(11-20)-oriented rhombohedral PbCdSeTe surface (R3m, no. 160), film 8.7 angstroms in thickness by LAK → ionization potential 5.34 eV